Calculated properties

Task: estimate the HSE06 hybrid DFT result for a Mg_Hf-Ta_Hf pair in baddeleyite-type hafnium oxide (charge -2, spin 1/2, about C1 symmetry, nucleus: Ta with 7 O at 1.98 to 2.25 Å, part of the defect and with the most spin).
Answer: spin-up minus spin-down electron count in the atom's Voronoi cell 0.672 electrons, PAW-sphere s spin population of the atom 0.084 electrons, p-orbital spin population in the atom's PAW sphere 0.001 electrons, d-orbital spin population in the atom's PAW sphere 0.666 electrons and Nf↑ − Nf↓ in the atom's PAW sphere 0.001 electrons

Q: What does DD-PBE0 on HSE06 geometries give for the complex formed by F substituting for C and vanadium substituting for Si in 4H-silicon carbide (4H polytype, charge +1, spin 3/2, on the hexagonal site of C and the quasi-cubic site of Si, about C1 symmetry, nucleus: Si with 4 C at 1.87 to 1.89 Å, 5.31 Å from the atom with the most spin) (remark: this charge is never the stable one; a state with opposed spins is lower; the ground state is unsure)?
A: The spin-up minus spin-down electron count in the atom's Voronoi cell is 0.026 electrons.